[r2SCAN+rVV10] monoclinic YScI4 (space group P2/m): formation energy from the elements = -1.35 eV atom⁻¹
[r2SCAN+rVV10] monoclinic Rb3Pb2CeS6 (space group C2/m): density of electronic states at ε_F = 0.55 per eV per atom
[r2SCAN meta-GGA] monoclinic Ti8ON3 (space group C2/m): worst-axis ρ_0λ = 14.9 ×10⁻¹⁶ Ω m²
[r2SCAN meta-GGA] MgZr5In3 (space group P63/mcm): formation energy from the elements = -0.33 eV atom⁻¹